{"compound": "Ag8PbMg25In6Te40", "space_group": "P-4, tetragonal", "system": "(111) slab", "method": "r2SCAN+rVV10", "remark": "may be polar", "γ_surf [J/m2]": 0.5}
{"compound": "barium manganese oxide (BaMnO2)", "space_group": "P3121, trigonal", "system": "(01-12) slab", "method": "r2SCAN", "remark": "on (01−12), next to Ba and Mn", "r2SCAN E_act for surface dissociation of H2 (gas-phase initial state) [eV]": 0.84}
{"compound": "Heusler Fe2TiGe", "system": "compare: mixture", "method": "LDA", "LDA equilibrium volume [A^3/atom]": 11.32, "LDA-calculated formation enthalpy ΔHf at 0 K [eV atom⁻¹]": -0.569}
{"compound": "cobalt vanadium germanide (Co2VGe)", "space_group": "Fm-3m, cubic", "method": "r2SCAN", "density [g/cm3]": 8.55, "energy relative to competing phases [meV per atom]": 37, "atomisation energy per atom [eV atom⁻¹]": 4.74, "N(EF) [per eV per atom]": 0.73}
{"compound": "tantalum nickel rhodium boride (Ta2NiRhB2)", "space_group": "Pmn21, orthorhombic", "system": "(112) slab, spin-restricted", "method": "r2SCAN", "γ_surf [J/m2]": 2.9}
{"compound": "CuBS2", "space_group": "Pca21, orthorhombic", "system": "(010) slab", "method": "r2SCAN+rVV10", "ionization potential [eV]": 5.6}
{"compound": "ZrOs2Si2", "space_group": "Pbca", "method": "r2SCAN", "density [g/cm3]": 11.64, "energy relative to competing phases [meV per atom]": 14, "atomisation energy per atom [eV atom⁻¹]": 6.94, "N(EF) [per eV per atom]": 0.27}
{"compound": "Ni3Zn3Pb", "space_group": "Cmcm", "method": "r2SCAN", "density [g/cm3]": 9.55, "energy relative to competing phases [meV per atom]": 76, "atomisation energy per atom [eV atom⁻¹]": 3.15, "N(EF) [per eV per atom]": 0.35}